According to PBEsol, wurtzite GaN co-doped with Ca (8.33% of cation sites) and Hf (8.33% of cation sites) ((0001) film, biaxial strain ε = -2%, one Ga40Ca4Hf4N48 quasirandom cell, no domain walls) (remark: not checked against measurements) has a stiffness coefficient C11 of 305 GPa, a stiffness coefficient C12 of 147 GPa, a stiffness coefficient C13 of 113 GPa, a stiffness coefficient C33 of 320 GPa and a stiffness coefficient C44 of 68 GPa.
According to PBEsol, w-ZnO:Cd with Cd at 25% of cation sites (zero pressure, one Zn36Cd12O48 SQS, single-domain state) (remark: not checked against measurements; the gap is narrow, which makes responses unsure) has a stiffness coefficient C11 of 180 GPa, a stiffness coefficient C12 of 116 GPa, a stiffness coefficient C13 of 105 GPa, a stiffness coefficient C33 of 182 GPa and a stiffness coefficient C44 of 30 GPa.
According to PBEsol, wurtzite GaN co-doped with Mg (16.7% of cation sites) and Si (16.7% of cation sites) ((0001) film, biaxial strain ε = +2%, one Ga32Mg8Si8N48 quasirandom cell, no domain walls) (remark: not checked against measurements) has a stiffness coefficient C11 of 288 GPa, a stiffness coefficient C12 of 95 GPa, a stiffness coefficient C13 of 89 GPa, a stiffness coefficient C33 of 300 GPa and a stiffness coefficient C44 of 92 GPa.
At the r2SCAN level, Co-substituted polar orthorhombic Hf0.5Zr0.5O2 with Co on 3.12% of cation sites and 1.56% of the O sites vacant to compensate it (stress-free, one Zr16Hf15CoO63 SQS, monodomain, 1 = long axis, 3 = polarization direction with fluorite as the nonpolar reference) (remark: not checked against measurements) shows a stiffness coefficient C11 of 349 GPa, a stiffness coefficient C22 of 385 GPa, a stiffness coefficient C33 of 388 GPa, a stiffness coefficient C23 of 126 GPa, a stiffness coefficient C13 of 104 GPa and a stiffness coefficient C12 of 133 GPa.
At the r2SCAN level, w-GaN:Lu with Lu at 33.3% of cation sites ((0001) film, biaxial strain ε = +1%, one Ga32Lu16N48 quasirandom cell, no domain walls) (remark: not checked against measurements) shows a stiffness coefficient C11 of 251 GPa, a stiffness coefficient C12 of 123 GPa, a stiffness coefficient C13 of 114 GPa, a stiffness coefficient C33 of 209 GPa and a stiffness coefficient C44 of 76 GPa.
According to r2SCAN+rVV10, w-AlN:In with In at 8.33% of cation sites ((0001) film, biaxial strain ε = 0%, one Al44In4N48 quasirandom cell, no domain walls) (remark: not checked against measurements) has a stiffness coefficient C11 of 386 GPa, a stiffness coefficient C12 of 138 GPa, a stiffness coefficient C13 of 107 GPa, a stiffness coefficient C33 of 372 GPa and a stiffness coefficient C44 of 113 GPa.
According to r2SCAN+rVV10, wurtzite Al0.75Sc0.25N with Zr on 6.25% of the cation sites and compensating vacancies on 2.08% of the cation sites ((0001) film at -1% biaxial strain, one quasi-random Al32Sc12Zr3N48 cell, single domain) (remark: not checked against measurements) has a stiffness coefficient C11 of 311 GPa, a stiffness coefficient C12 of 162 GPa, a stiffness coefficient C13 of 128 GPa, a stiffness coefficient C33 of 233 GPa and a stiffness coefficient C44 of 99 GPa.
At the r2SCAN+rVV10 level, wurtzite AlN doped with 16.7% B on the cation sites, with the dopants aligned in continuous columns along the c axis (Al40B8N48 supercell, zero stress, monodomain) (remark: not checked against measurements) shows a stiffness coefficient C11 of 443 GPa, a stiffness coefficient C12 of 152 GPa, a stiffness coefficient C13 of 122 GPa, a stiffness coefficient C33 of 388 GPa and a stiffness coefficient C44 of 139 GPa.
According to r2SCAN, wurtzite GaN with Zn on 25% of the cation sites and Si on 25% of the cation sites (stress-free, one quasi-random Ga24Zn12Si12N48 cell, single domain) (remark: not checked against measurements) has a stiffness coefficient C11 of 351 GPa, a stiffness coefficient C12 of 130 GPa, a stiffness coefficient C13 of 100 GPa, a stiffness coefficient C33 of 395 GPa and a stiffness coefficient C44 of 96 GPa.
According to r2SCAN, hexagonal wurtzite AlN having Ca on 12.5% of its cation sites and compensating vacancies on 4.17% of its N sites (zero pressure, one Al42Ca6N46 SQS, single-domain state) (remark: not checked against measurements) has a stiffness coefficient C11 of 295 GPa, a stiffness coefficient C12 of 118 GPa, a stiffness coefficient C13 of 100 GPa, a stiffness coefficient C33 of 280 GPa and a stiffness coefficient C44 of 98 GPa.
At the LDA level, wurtzite GaN with Zn on 12.5% of the cation sites and compensating vacancies on 4.17% of the N sites (stress-free, one quasi-random Ga42Zn6N46 cell, single domain) (remark: not checked against measurements) shows a stiffness coefficient C11 of 314 GPa, a stiffness coefficient C12 of 124 GPa, a stiffness coefficient C13 of 94 GPa, a stiffness coefficient C33 of 352 GPa and a stiffness coefficient C44 of 80 GPa.
At the HSE06 level, polar o-ZrO2 co-doped on the cation sublattice with Sc (6.25%) and Ta (6.25%) (stress-free, one Zr28Sc2Ta2O64 SQS, monodomain, 1 = long axis, 3 = polarization direction with fluorite as the nonpolar reference) (remark: not checked against measurements) shows a stiffness coefficient C11 of 338 GPa, a stiffness coefficient C22 of 400 GPa, a stiffness coefficient C33 of 394 GPa, a stiffness coefficient C23 of 128 GPa, a stiffness coefficient C13 of 94 GPa and a stiffness coefficient C12 of 129 GPa.
At the LDA level, w-GaN:Sc with Sc at 25% of cation sites ((0001) film, biaxial strain ε = -1%, one Ga36Sc12N48 quasirandom cell, no domain walls) (remark: not checked against measurements) shows a stiffness coefficient C11 of 313 GPa, a stiffness coefficient C12 of 156 GPa, a stiffness coefficient C13 of 130 GPa, a stiffness coefficient C33 of 293 GPa and a stiffness coefficient C44 of 75 GPa.
At the PBEsol level, wurtzite AlN co-doped with Sr (8.33% of cation sites) and Zr (8.33% of cation sites) (zero pressure, one Al40Sr4Zr4N48 SQS, single-domain state) (remark: not checked against measurements) shows a stiffness coefficient C11 of 294 GPa, a stiffness coefficient C12 of 129 GPa, a stiffness coefficient C13 of 110 GPa, a stiffness coefficient C33 of 271 GPa and a stiffness coefficient C44 of 86 GPa.
According to r2SCAN, polar orthorhombic (Pca2_1) Hf0.5Zr0.5O2, La on 6.25% of cation sites, Al on 6.25% of cation sites, compensating O vacancies on 3.12% of O sites (stress-free, one Hf14Zr14La2Al2O62 SQS, monodomain, 1 = long axis, 3 = polarization direction with fluorite as the nonpolar reference) (remark: not checked against measurements; the polar phase is strongly distorted) has a stiffness coefficient C11 of 276 GPa, a stiffness coefficient C22 of 358 GPa, a stiffness coefficient C33 of 360 GPa, a stiffness coefficient C23 of 124 GPa, a stiffness coefficient C13 of 92 GPa and a stiffness coefficient C12 of 112 GPa.
At the r2SCAN+rVV10 level, w-Al0.75Sc0.25N:Y with Y at 8.33% of cation sites ((0001) film, biaxial strain ε = +1%, one Al32Sc12Y4N48 quasirandom cell, no domain walls) (remark: not checked against measurements) shows a stiffness coefficient C11 of 284 GPa, a stiffness coefficient C12 of 142 GPa, a stiffness coefficient C13 of 127 GPa, a stiffness coefficient C33 of 206 GPa and a stiffness coefficient C44 of 103 GPa.
According to r2SCAN, hexagonal wurtzite AlN having Be on 18.8% of its cation sites and compensating vacancies on 6.25% of its N sites (zero pressure, one Al39Be9N45 SQS, single-domain state) (remark: not checked against measurements) has a stiffness coefficient C11 of 344 GPa, a stiffness coefficient C12 of 124 GPa, a stiffness coefficient C13 of 101 GPa, a stiffness coefficient C33 of 325 GPa and a stiffness coefficient C44 of 106 GPa.
At the r2SCAN+rVV10 level, hexagonal wurtzite Al0.67Sc0.33N having Zn on 18.8% of its cation sites and compensating vacancies on 6.25% of its N sites (zero pressure, one Al23Sc16Zn9N45 SQS, single-domain state) (remark: not checked against measurements) shows a stiffness coefficient C11 of 248 GPa, a stiffness coefficient C12 of 136 GPa, a stiffness coefficient C13 of 113 GPa, a stiffness coefficient C33 of 159 GPa and a stiffness coefficient C44 of 83 GPa.
At the r2SCAN level, polar o-ZrO2 co-doped on the cation sublattice with Ba (6.25%) and W (6.25%) (stress-free, one Zr28Ba2W2O64 SQS, monodomain, 1 = long axis, 3 = polarization direction with fluorite as the nonpolar reference) (remark: not checked against measurements; the polar phase is strongly distorted) shows a stiffness coefficient C11 of 211 GPa, a stiffness coefficient C22 of 284 GPa, a stiffness coefficient C33 of 315 GPa, a stiffness coefficient C23 of 109 GPa, a stiffness coefficient C13 of 66 GPa and a stiffness coefficient C12 of 79 GPa.
At the r2SCAN+rVV10 level, wurtzite GaN with Zn on 4.17% of the cation sites and Sn on 4.17% of the cation sites (stress-free, one quasi-random Ga44Zn2Sn2N48 cell, single domain) (remark: not checked against measurements) shows a stiffness coefficient C11 of 353 GPa, a stiffness coefficient C12 of 135 GPa, a stiffness coefficient C13 of 98 GPa, a stiffness coefficient C33 of 389 GPa and a stiffness coefficient C44 of 93 GPa.
At the LDA level, Sc-substituted polar orthorhombic ZrO2 with Sc on 6.25% of cation sites and 1.56% of the O sites vacant to compensate it ((001)-oriented film, ε = -2% (biaxial), one Zr30Sc2O63 special quasirandom structure, monodomain, x1 along the long cell axis, x3 along P referenced to fluorite) (remark: not checked against measurements) shows a stiffness coefficient C11 of 433 GPa, a stiffness coefficient C22 of 394 GPa, a stiffness coefficient C33 of 417 GPa, a stiffness coefficient C23 of 155 GPa, a stiffness coefficient C13 of 150 GPa and a stiffness coefficient C12 of 211 GPa.
At the LDA level, wurtzite AlN with La on 25% of the cation sites, with the dopants confined to every second basal plane (stress-free, Al36La12N48 cell, single domain) (remark: not checked against measurements) shows a stiffness coefficient C11 of 229 GPa, a stiffness coefficient C12 of 115 GPa, a stiffness coefficient C13 of 96 GPa, a stiffness coefficient C33 of 271 GPa and a stiffness coefficient C44 of 30 GPa.
At the LDA level, Ga-substituted polar orthorhombic Hf0.5Zr0.5O2 with Ga on 6.25% of cation sites and 1.56% of the O sites vacant to compensate it ((001)-oriented film, ε = +1% (biaxial), one Hf15Zr15Ga2O63 special quasirandom structure, monodomain, x1 along the long cell axis, x3 along P referenced to fluorite) (remark: not checked against measurements) shows a stiffness coefficient C11 of 326 GPa, a stiffness coefficient C22 of 383 GPa, a stiffness coefficient C33 of 379 GPa, a stiffness coefficient C23 of 130 GPa, a stiffness coefficient C13 of 109 GPa and a stiffness coefficient C12 of 123 GPa.
At the r2SCAN level, wz-AlN with O impurities on 6.25% of anion lattice sites, compensated by vacancies on 2.08% of cation lattice sites (Al47N45O3 supercell, zero stress, monodomain) (remark: not checked against measurements) shows a stiffness coefficient C11 of 389 GPa, a stiffness coefficient C12 of 132 GPa, a stiffness coefficient C13 of 103 GPa, a stiffness coefficient C33 of 365 GPa and a stiffness coefficient C44 of 118 GPa.
At the HSE06 level, polar o-ZrO2 co-doped on the cation sublattice with In (3.12%) and Nb (3.12%) (stress-free, one Zr30InNbO64 SQS, monodomain, 1 = long axis, 3 = polarization direction with fluorite as the nonpolar reference) (remark: not checked against measurements) shows a stiffness coefficient C11 of 329 GPa, a stiffness coefficient C22 of 396 GPa, a stiffness coefficient C33 of 390 GPa, a stiffness coefficient C23 of 128 GPa, a stiffness coefficient C13 of 92 GPa and a stiffness coefficient C12 of 125 GPa.
At the LDA level, Er-substituted polar orthorhombic Hf0.5Zr0.5O2 with Er on 6.25% of cation sites and 1.56% of the O sites vacant to compensate it ((111)-oriented film, ε = -2% (biaxial), one Hf15Zr15Er2O63 special quasirandom structure, monodomain, x1 along the long cell axis, x3 along P referenced to fluorite) (remark: not checked against measurements) shows a stiffness coefficient C11 of 428 GPa, a stiffness coefficient C22 of 405 GPa, a stiffness coefficient C33 of 386 GPa, a stiffness coefficient C23 of 144 GPa, a stiffness coefficient C13 of 158 GPa and a stiffness coefficient C12 of 195 GPa.
At the r2SCAN level, polar orthorhombic (Pca21) HfO2 with Gd on 12.5% of the cation sites and Nb on 12.5% of the cation sites (stress-free, one quasi-random Hf24Gd4Nb4O64 cell, single domain, axis 1 the long one and 3 along the polarization as counted from fluorite) (remark: not checked against measurements) shows a stiffness coefficient C11 of 300 GPa, a stiffness coefficient C22 of 375 GPa, a stiffness coefficient C33 of 363 GPa, a stiffness coefficient C23 of 120 GPa, a stiffness coefficient C13 of 84 GPa and a stiffness coefficient C12 of 113 GPa.
According to r2SCAN, wz-GaN with O impurities on 6.25% of anion lattice sites, compensated by vacancies on 2.08% of cation lattice sites (Ga47N45O3 supercell, zero stress, monodomain) (remark: not checked against measurements) has a stiffness coefficient C11 of 345 GPa, a stiffness coefficient C12 of 127 GPa, a stiffness coefficient C13 of 92 GPa, a stiffness coefficient C33 of 377 GPa and a stiffness coefficient C44 of 92 GPa.
At the r2SCAN level, orthorhombic HfO2 (Pca21, No. 29) with 6.25% of its cations replaced by Sr, one (001) cation plane being filled before the adjacent one is started, and 3.12% of its O sites left vacant to balance the charge (mechanically free, Hf30Sr2O62 cell, monodomain, long axis as 1, polarization as 3, sign of P taken from the fluorite reference) (remark: not checked against measurements) shows a stiffness coefficient C11 of 361 GPa, a stiffness coefficient C22 of 355 GPa, a stiffness coefficient C33 of 377 GPa, a stiffness coefficient C23 of 118 GPa, a stiffness coefficient C13 of 111 GPa and a stiffness coefficient C12 of 135 GPa.
At the PBEsol level, wurtzite AlN co-doped with Be (8.33% of cation sites) and Zr (8.33% of cation sites) (zero pressure, one Al40Be4Zr4N48 SQS, single-domain state) (remark: not checked against measurements) shows a stiffness coefficient C11 of 340 GPa, a stiffness coefficient C12 of 137 GPa, a stiffness coefficient C13 of 119 GPa, a stiffness coefficient C33 of 284 GPa and a stiffness coefficient C44 of 100 GPa.
At the r2SCAN+rVV10 level, polar orthorhombic (Pca21) Hf0.5Zr0.5O2 with Ba on 3.12% of the cation sites and compensating vacancies on 1.56% of the O sites ((111) film at +3% biaxial strain, one quasi-random Zr16Hf15BaO63 cell, single domain, axis 1 the long one and 3 along the polarization as counted from fluorite) (remark: not checked against measurements) shows a stiffness coefficient C11 of 213 GPa, a stiffness coefficient C22 of 333 GPa, a stiffness coefficient C33 of 339 GPa, a stiffness coefficient C23 of 93 GPa, a stiffness coefficient C13 of 44 GPa and a stiffness coefficient C12 of 66 GPa.
According to PBEsol, the polar o-phase of HfO2 (Pca2₁) ((111) layer strained biaxially by +3%, no domain walls, long axis as 1 and polarization direction as 3, fluorite taken as the nonpolar reference) (remark: not checked against measurements) has a stiffness coefficient C11 of 242 GPa, a stiffness coefficient C22 of 363 GPa, a stiffness coefficient C33 of 364 GPa, a stiffness coefficient C23 of 103 GPa, a stiffness coefficient C13 of 55 GPa and a stiffness coefficient C12 of 78 GPa.